Computed values

| crystal | space group | method | average distance from the Lu site to its 12 nearest neighbors [Å] |
|---|---|---|---|
| LuAu4 | C2/m | DFT (PBEsol) | 2.943 |
| Ag5Lu | C2/m, monoclinic | r2SCAN meta-GGA | 2.996 |